At the HSE06 level, the point defect V_Ti⁰ (site 1 of 2) in Ti6C5O in C2/m (36-atom simulation cell) shows a DOS within ~0.4 eV of E_F of 0.134 states/eV per atom.
According to PBEsol, NbRuNiAl in I-4m2 has a DOS within ~0.4 eV of E_F of 0.671 states/eV per atom.
According to HSE06, the point defect Cr_Ti in C15 TiCo2 (1 out of 8) has a DOS within ~0.4 eV of E_F of 0.394 states/eV per atom, a spin polarisation in the vicinity of the Fermi level of -7.02 %, a cell spin magnetic moment of 19.84 μ_B and a largest local spin magnetic moment μ_spin of 3.496 μ_B.
At the HSE06 level, the point defect Y_Ti (15-fold site) in Ti5Sn3 in P63/mcm (1 out of 20) shows a DOS within ~0.4 eV of E_F of 0.509 states/eV per atom.